Calculated properties

EuAgP [P6₃/mmc], point defect Bi_P, 1 out of 8 | HSE06 hybrid DFT (remark: doubtful: it includes the strain energy of another functional's geometry) | substitution energy 0.88 eV
Li₂MgSi [F4̄3m] | HSE06 hybrid DFT | theoretical widest gap near the Fermi level 0.447 eV | theoretical gap between filled and empty levels 0.447 eV
CsHg₂TlTe₄ [I222] | CAM-B3LYP | theoretical band gap 4.03 eV
NaFeGe₂O₆ pyroxene, neutral point defect V_O (2-fold site), 40-atom supercell | DD-r2SCANH (remark: not the ground state) | theoretical widest gap near the Fermi level 3.293 eV | theoretical gap between filled and empty levels 3.293 eV | net spin moment of the cell 20 μB | largest spin moment on one atom 4.225 μB
Hf₂MoZn₂ [Cmmm], point defect W_Mo, 1 out of 7 | r2SCAN meta-GGA | substitution energy 0.35 eV
TiVRhGa [F4̄3m], point defect Ag_Rh, 1 out of 8 | r2SCAN+rVV10 | substitution energy 3.29 eV
CsPbI3 [Cmcm], neutral Pb vacancy, 30-atom cell, from the pure elements | HSE06 hybrid DFT (remark: doubtful: it includes the strain energy of another functional's geometry) | formation energy 4.05 eV
ZrTi₄Co [P4/mmm], point defect Hf_Zr, 1 out of 4 | HSE03 | density of states within about 0.4 eV of the Fermi level 0.863 states/eV per atom | spin polarisation near the Fermi level 1.02 % | net spin moment of the cell 1.632 μB | largest spin moment on one atom 1.531 μB
pyrite-type palladium diselenide, point defect Bi_Pd, 1 out of 8 | SCAN+rVV10 | density of states within about 0.4 eV of the Fermi level 0.513 states/eV per atom
Ca₃PdZn₈ (100) surface [C2/m], film 4.4 angstroms in thickness | optB88-vdW | density of states within about 0.2 eV of the Fermi level 0.586 states/eV per atom
CaNi4O8 [R-3m], P substituting for O (site 2 of 2), 3.12% P | N12-SX | net spin moment of the cell 7 μB | largest spin moment on one atom 1.669 μB
Ca₃MgS₄ [Cmmm] | DFT (PBEsol) | shear modulus (Hill average) 42.39 GPa | Young's modulus (Hill average) 104.5 GPa | Poisson's ratio (Hill average) 0.232 | longitudinal speed of sound in a polycrystal 6.740 km/s | transverse speed of sound in a polycrystal 3.981 km/s | elastic Debye temperature 474.7 K
Zr3NbO [Pm-3m], C substituting for O, 1 in 8 | DFT (PBEsol) | density of states within about 0.4 eV of the Fermi level 0.802 states/eV per atom
MgHfFe4 [F-43m], neutral Hf-on-Mg antisite, 24-atom cell | r2SCAN meta-GGA | density of states within about 0.4 eV of the Fermi level 0.675 states/eV per atom | spin polarisation near the Fermi level -38.11 % | net spin moment of the cell 30.96 μB | largest spin moment on one atom 2.390 μB
TaRhNiCu [I-4m2], (100) surface, 7.6 Å film | DFT (PBEsol) | surface energy 2.82 J/m2
Ta3W4Cr [P4/mmm], Mo substituting for W (14-fold site), 1 in 16 | r2SCAN meta-GGA | lattice constant a 3.173 Å | lattice constant c 12.73 Å | mean distance from the doped site to its 14 nearest neighbours 2.908 Å | change in volume per atom -0.022 %